DFT results

Compound	Space group	System	Theory	Remark	E_surf [J m⁻²]
chalcopyrite ZnGeP2 (1 1 0)	-	7.8 Å thin film	DFT-LDA	doubtful: it includes the strain energy of another functional's geometry	1.0
YTiSi	P4/nmm	(100) surface, 6.1 Å film	r²SCAN	doubtful: it includes the strain energy of another functional's geometry	1.7
MnCo2 (0001)	P-3m1	11.9 Å thin film	r²SCAN	doubtful: it includes the strain energy of another functional's geometry	2.4
Ca2CuO2Cl2	I4/mmm	(100) surface, 3.8 Å film	AM05	doubtful: it includes the strain energy of another functional's geometry	0.6
In3PAsSb (0 1 0)	Cm	8.7 Å thin film	r²SCAN	-	0.5
wurtzite InSb (11-20)	P6_3mc	11.4 Å thin film	WC	doubtful: it includes the strain energy of another functional's geometry	0.4
CsRbI2 (11-20)	R-3m	13.5 Å thin film	revPBE	doubtful: it includes the strain energy of another functional's geometry	0.2
FeNiB2 (0 1 0)	Amm2	7.1 Å thin film	GGA-PBEsol	-	3.3
SrBaH4 (1 0 1)	P4/mmm	10.6 Å thin film	GGA-PBE	-	0.3
pyrite-type PdSe2 (1 0 0)	-	9.3 Å thin film	DFT-LDA	-	0.4
L11 PtPd (11-20)	-	6.9 Å thin film	EAM (force field)	-	2.2
rock-salt HfN (0 0 1)	-	6.8 Å thin film	GGA-PBE	doubtful: it includes the strain energy of another functional's geometry	1.4